Calculated properties

1. sulfur on the oxygen site near the a-Al2O3/1L-MoS2 interface, 3.6 Å into the amorphous Al2O3 from interface 1, at a site bonded to 3 Al: TASK (remark: one site in one model; a metastable level in HSE06; not converged with the cell's size; the same calculation in HSE06 missed its lab check) thermodynamic charge transition level ε(+1/0) relative to the valence band maximum of monolayer MoS2 0.19 eV
2. S on O's site near the interface of amorphous HfO2 on monolayer MoS2, 6.0 Å into the amorphous HfO2 from interface 1, at a site bonded to 3 Hf: HISS (remark: one site in one model; the same calculation in HSE06 missed its lab check) thermodynamic charge transition level ε(+2/0) relative to the valence band maximum of monolayer MoS2 1.16 eV
3. interstitial H near the interface of amorphous SiO2 on monolayer MoS2, 0.4 Å into the monolayer MoS2 from interface 1, bonded to 1 O at charge +1, bonded to 1 S at charge -1: r²SCAN+rVV10 (remark: one site in one model; the same calculation in HSE06 missed its lab check) thermodynamic charge transition level ε(0/-1) relative to the valence band maximum of monolayer MoS2 1.61 eV